Calculated properties

CdS0.5625Se0.4375/In0.25Ga0.75Sb on GaSb(110) by HSE06 + spin-orbit coupling (remark: this method failed a lab check: barrier for electrons) → CBM of In0.25Ga0.75Sb relative to CdS0.5625Se0.4375 0.625 eV
GaAs/In0.9375Al0.0625P heterojunction on a (001) GaAs substrate by HSE06 + spin-orbit coupling → CBM of In0.9375Al0.0625P relative to GaAs -0.063 eV, VBM of GaAs relative to In0.9375Al0.0625P 0.335 eV, computed band gap of GaAs 1.304 eV, computed band gap of In0.9375Al0.0625P 1.576 eV
β-Al0.25Ga1.75O3/β-AlGaO3 on β-AlGaO3(−201) by a dielectric-dependent hybrid + spin-orbit coupling → CBM of β-AlGaO3 relative to β-Al0.25Ga1.75O3 0.676 eV, computed band gap of β-Al0.25Ga1.75O3 5.458 eV, computed band gap of β-AlGaO3 6.335 eV
SrTiO3/SrZr0.25Ge0.75O3 heterojunction on a (001) Sr0.5Pb0.5TiO3 substrate by a dielectric-dependent hybrid + spin-orbit coupling (remark: this method failed a lab check: barrier for electrons) → CBM of SrZr0.25Ge0.75O3 relative to SrTiO3 0.947 eV